We ran rev-vdW-DF2 on CH3CHOH adsorbed on Mo(110) precovered with 10.7 CO per nm² (1.12 nm² cell) (remark: this method missed its lab check on clean surfaces; includes a transfer of charge that depends on the cell, and is probably overstated) and found that its formation energy (against CH4(g), H2O(g) and H2(g)) is 1.73 eV.
We ran PBEsol on rescaled r²SCAN geometries on a C interstitial defect ($\mathrm{C_{i}}$) in Ta in P4$_{2}$/mnm, #136 (most favorable site, C 7-fold coordinated to Ta, μ_C referenced to CH$_{4}$ consumed and H$_{2}$ formed) (remark: the same calculation in r2SCAN missed its lab check on heats of solution) and found that its solution energy (without zero-point energy) is 0.56 eV and its solution energy (with zero-point energy from r2SCAN) is 0.01 eV.
When initially bare rutile GeO2(110), after replacing 1.9 O per nm² by 2 Cl each (1.07 nm² cell) is calculated with r²SCAN+rVV10 (remark: sensitive to the slab's thickness), the number of broken back bonds in the cell is 0.
We ran r2SCAN on Al on Ga's site next to Si on Ga's site in wurtzite GaN in P63mc (charge +1, Cs symmetry, local vibrational mode: the 5th highest of 9 found about its light atoms, shared by the defect's Al and Si, in a phonon gap) (remark: further local modes may be missing) and found that its share of the mode's kinetic energy (on an N 1.90 Å from the defect's Al) is 0.03 and its angle of the motion from the c axis (for the defect's Al) is 42 degrees.
We ran LAK on r²SCAN geometries on an In atom (bonded to 4 O and 1 H; to 5 O without the defect; 1.90 Å from the defect) at an O vacancy with one H 2.3 Å away (charge +1; as H on metal; the missing O was bonded to 1 In, 1 Ga and 1 Zn; the metals nearest to the vacant site are In at 2.1 Å, Zn at 2.4 Å, Ga at 3.3 Å, In at 3.5 Å and Zn at 3.7 Å) in low-density a-InGaZnO$_{4}$ model with ρ = 5.24 g·cm⁻³ (remark: such values missed their lab check, which had only other elements; a learned potential made the glass; includes a lasting rearrangement of the glass; the sign means little, as η is near 1) and found that its quadrupole coupling C_Q of ¹¹⁵In is -200 MHz.
When Ta-doped β-Ga$_{2}$O$_{3}$ (C2/m, 4.17% of Ga sites substituted, 1.6×10²¹ cm⁻³) (periodically repeated neutral dopants, site with 6 O neighbors and point symmetry m, r2SCAN lattice constants of the pristine host, no SOC) is calculated with HSE06 on r²SCAN geometries (remark: not checked against measurements), the Fermi level above the conduction band edge is 1.370 eV.
When an Na atom occupying an Hf site in amorphous Hf$_{41}$Si$_{11}$N$_{48}$ (arithmetic mean over sites) is calculated with PBEsol on r²SCAN geometries (remark: not checked against measurements; a learned potential made the glass), the substitution energy (against bulk Na and bulk Hf) is 2.39 eV.
When the reaction BH3 → BH2* + H* (dissociative adsorption) on bare cubic TaN(100), distorted (1.54 nm² surface cell) is calculated with rev-vdW-DF2//r²SCAN+rVV10 (remark: r2SCAN+rVV10 missed its lab check on barriers; its electronic state is in doubt; the ideal slab's distortion is peculiar to this cell), the activation barrier (from the adsorbed state) is 0.84 eV and the transition-state energy (relative to the separated reactants) is -1.76 eV.
When a Sr–Li defect pair ($\mathrm{Sr_{Hf}}$–$\mathrm{Li_{i}}$) in baddeleyite-type HfO$_{2}$ (spin-polarized, total moment 0 μB at charge state +1 and 1 μB at charge state 0) is calculated with r2SCAN (remark: one charge is never the lowest (negative U); from an extrapolated curve; such values missed their lab check), the relaxation energy (charge +1, from the geometry of charge 0) is 3.29 eV.
We ran HSE06 on F on O's site next to Mg on Al's site in alpha-Al2O3 in R-3c (charge -1, spin 1/2, about C1 symmetry) (remark: this charge is never the stable one) and found that its net spin on all the Al atoms is 0.45 electrons, its net spin on all the F atoms is 0.16 electrons, its net spin on all the Mg atoms is 0.05 electrons and its net spin on all the O atoms is 0.34 electrons.
We ran HSE06 on a Sn–C defect pair ($\mathrm{Sn_{Si}}$–$\mathrm{C_{i}}$) in c-Si (spin-polarized, total moment 1 μB at charge state +1 and 0 μB at charge state 0) (remark: from an extrapolated curve; such barriers missed their lab check, and real ones can be far lower) and found that its classical capture barrier from the configuration-coordinate curves (electron capture at charge +1) is 1.28 eV.
When the reaction Cu(P(CH3)3)(acac)* → Cu(P(CH3)3)* + acac* on Al-terminated θ-CuAl2(001) precovered with 16.4 H per nm² (1.83 nm² cell, acac: acetylacetonate) is calculated with harmonic transition-state theory on r²SCAN+rVV10//rev-vdW-DF2 (remark: the same calculation in rev-vdW-DF2 missed its lab check on clean surfaces' barriers; the surface itself rearranges; the layer rearranges into a higher form than its reference, and a lower one may exist; may include a further rebuilding of the surface; may be too fast, as any rise to the separated fragments isn't counted; further bonds break past the saddle), the log10 of the reaction probability per collision from the gas (300 °C, if the layer doesn't block it) is 0.0.
When the reaction N2H4 → NHNH2* + H* (dissociative adsorption) on clean AlN(10$\bar{1}$0) (0.93 nm² surface cell) is calculated with ωB97M-V//r²SCAN+rVV10 (remark: r2SCAN+rVV10 missed its lab check on barriers), the activation barrier (from the adsorbed state) is 0.14 eV, the transition-state energy (relative to the separated reactants) is -2.43 eV and the reverse barrier is 0.86 eV.
When a Co atom (bonded to H and 4 C, and to 3 Rh of the surface) of intact adsorbed CoCp2 on uncovered (111) face of rhodium (θ = 1.01 nm⁻²) is calculated with r²SCAN ΔSCF on r²SCAN+rVV10 geometries (remark: its lab check passed, but had no case like this; partly dissociated, with a bond stretched by over 18%; includes a rearrangement of the slab; its calibration, in a metal, may not carry over; about the mean of a spin-split line; may include a change of magnetic state; less sure for a transition metal in a compound), the core-level Co 2p3/2 binding energy (from the Fermi level, calibrated to one measured line) is 778.02 eV.
We ran LDA on SnSSe (S-Sn-Se from the top) on SnSe$_{2}$ in the AbC BcA stacking (stacking order: bottom → top, anions: uppercase, in-plane lattices: strained to match) (remark: not checked against measurements) and found that its energy relative to AbC AbC stacking is 39.74 meV per unit cell, its interlayer spacing between the facing atomic planes is 2.993 Å, its electrostatic potential step (vacuum above minus below) is -295.4 mV, its interlayer shear mode of rigid layers is 13.5 cm-1 and its interlayer breathing mode of rigid layers is 27.5 cm-1.
We ran r2SCAN on interstitial Ni diffusion in VN in P$\bar{6}$m2, #187 and found that its Bader charge of Ni (at the transition state) is 0.57 e, its magnetic moment of Ni (at the transition state) is 0 μB, its relaxation volume (at the transition state) is 15.4 Å³, its shortest Ni-V distance (at the transition state) is 1.95 Å and its shortest Ni-N distance (at the transition state) is 2.11 Å.
We ran HSE06-D3(BJ)//r²SCAN+rVV10 on the reaction CH3* + H* → CH4(g) (recombinative desorption) at two bonded surface atoms (Ga-CH3 and Sb-H) on otherwise clean GaAs(110) surface (1.35 nm² surface cell) (remark: not checked against measurements) and found that its reaction energy (to the separated products) is -0.38 eV, its reaction energy (to the adsorbed products, before desorption) is -0.60 eV and its desorption energy of the gaseous product is 0.22 eV.
When an O vacancy with added 2 F near the interface of nitrided SiO2 on the polar faces of 4H-SiC (0.9 Å into the amorphous SiO2 from interface 1, the Si face, (0001), of 4H-SiC against nitrided SiO2) is calculated with HSE06 (remark: one site in one model; shallow levels aren't counted), the stable charge across the gap of 4H-SiC is 0.00 e.
We ran r²SCAN ΔSCF on r²SCAN+rVV10 geometries on a C atom (in CH3Al; bonded to 3 H and Al) of reacted AlMe3 (split into CH3Al (on N) and 2 × CH3 (on Si)) on bare β-Si$_{3}$N$_{4}$ (10$\bar{1}$0) surface (θ = 0.76 nm⁻²) (remark: not checked against measurements; other products may be lower) and found that its core-level C 1s binding-energy shift (relative to C bonded to 3 H and Al in gaseous AlMe3) is 0.32 eV, its initial-state part of the C 1s shift (relative to C bonded to 3 H and Al in gaseous AlMe3) is 1.34 eV and its final-state (screening) part of the C 1s shift (relative to C bonded to 3 H and Al in gaseous AlMe3) is -1.02 eV.
We ran r²SCAN+rVV10 on a shorted metal-ferroelectric-metal structure of Pca2_1 ZrO$_{2}$(001) with Ti-terminated TiN(111) as top and bottom electrodes (8 cation planes thick, rock-salt TiN strained to fit the film, abrupt single-domain model, polarization counted from cubic fluorite, with 1/2 F added for each outermost cation at its top interface, at the top electrode) (remark: this method missed its lab check; a band edge is near the Fermi level in r2SCAN+rVV10, so carriers may spill into the film; electrons in the film probably pin an interface's barrier; includes any change in the interface's bonding) and found that its change in the electron barrier on polarization switching (pointing away from the electrode minus toward it) is -0.08 eV.
We ran r2SCAN on an unsupported nanowire of diameter 0.58 nm with its axis along [110], made of Nb$_{3}$Al in Pm$\bar{3}$n, #223 (11 atoms/cell, cell formula Al$_{3}$Nb$_{8}$) and found that its share of the bulk's bonds lost in the ideal cut (bonds of up to 3.49 Å) is 50 % and its share of undercoordinated atoms in the ideal cut is 100 %.
When the band of the O-H stretch of weakly hydrogen-bonded OH2 bonded to Y (one mode per cell) at the reacting site after the step Y-O-H* + HfCl4 → Y-O-HfCl3* + HCl (earlier: YCp3 binds at O-H and loses Cp as CpH, then H2O replaces the grafted group's Cp with OH, releasing CpH (twice)) on α-cristobalite SiO2(101) with 4.9 single silanols per nm² (1.6 nm² cell) is calculated with rev-vdW-DF2 (remark: one OH had gained or lost an atom beforehand, which the equation doesn't show; the product may have lower forms), the mean length of the stretching bonds is 0.984 Å.
When 5L MoSe$_{2}$ with AbA-BcB-CaC-AbA-CaC stacking (stacking notation starts at the bottom, capitals mark anions) is calculated with r²SCAN+rVV10 (remark: not checked against measurements), the calculated band gap is 1.07 eV.
When gaseous Co(CO)(NO)(py) (name: carbonyl(nitrosyl)(pyridine)cobalt) is calculated with ωB97M-V//ωB97X-D3(BJ) (remark: not checked against measurements; spin-contaminated), the vertical ionization energy is 6.48 eV, the adiabatic ionization energy is 6.20 eV, the vertical electron affinity is 0.54 eV, the adiabatic electron affinity is 0.90 eV and the anion vertical detachment energy is 1.10 eV.